Calculated properties

We ran GGA-PBEsol on Zn5SeTe4 in R3m and found that its hole mass (harmonic mean over directions) is 0.191 m_e, its shear modulus (Hill average) is 24.70 GPa, its Young's modulus (Hill average) is 64.05 GPa, its elastic constant C11 is 90.62 GPa and its elastic constant C12 is 35.72 GPa.

We ran AM05+U on monoclinic ZnSiGeO$_5$ in C2/c and found that its electron effective mass is 0.35 electron masses.

We ran WC on trigonal La$_2$YO$_3$ in P-3m1 ((0001) biaxial strain, ε = +1.2%) and found that its theoretical band gap is 0.00 eV.

When cubic WO$_3$ in Pm-3m ((111) biaxial strain, ε = +3.6%) is calculated with GGA-PBEsol, the lowest optical phonon at the zone centre (negative if imaginary) is -331.6 cm⁻¹.

When ScAsO4 in Pbcn is calculated with evGW@r2SCAN, the theoretical band gap is 7.22 eV.

We ran r²SCAN on trigonal Ti$_2$NbAl$_3$ in P-3m1 and found that its density of states within about 0.2 eV of the Fermi level is 0.595 states/eV per atom, its Drude plasma energy (mean over directions) is 3.454 eV, its Drude plasma energy (in the basal plane) is 3.179 eV, its Drude plasma energy (along c) is 3.946 eV, its resistivity times mean free path, ρλ (mean over directions) is 16.93 10⁻¹⁶ Ω m² and its resistivity times mean free path, ρλ (in the basal plane) is 19.04 10⁻¹⁶ Ω m².

When hexagonal Sn$_3$C in P6$_3$mc is calculated with HISS, the density of states within about 0.2 eV of the Fermi level is 0.345 states/eV per atom.

When wurtzite ZnSe in P63mc (-1.5% biaxial strain in the (10-10) plane) is calculated with GGA-PBEsol, the lowest optical phonon at the zone centre (negative if imaginary) is 44.65 cm⁻¹, the mean electronic relative permittivity is 7.205 and the long-wavelength refractive index (mean over directions) is 2.684. When unstrained ZnSe (F-43m) is measured, the refractive index is 2.66 (at 588 nm). When unstrained ZnSe (zincblende, F-43m) is measured, the electronic permittivity is 6.1.

We ran rMS-RPBEl on tetragonal Zr$_5$Co in P4/mmm and found that its density of states within about 0.2 eV of the Fermi level is 1.124 states/eV per atom.

When CaGeF6 in R-3 is calculated with PET-MAD-S 1.6 (machine-learned potential), the bulk modulus is 14 GPa.

When K2RbBiF6 in R3 (+2% biaxial strain in the (11-20) plane) is calculated with HSE, the theoretical band gap is 6.25 eV.

When rhombohedral InGaAs$_2$ in R3m is calculated with HSE, the volume is 25.7 Å³ per atom.